{"formula": "La3P2Se", "sg": "Immm", "case": "on the lattice of La3P2S", "xc": "PBEsol", "remark": "without LO-TO splitting", "ω_max(Γ) [cm-1]": 265}
{"formula": "Mo2SiGe", "sg": "Cmmm", "xc": "PBEsol", "formation energy [eV/atom]": 0.01}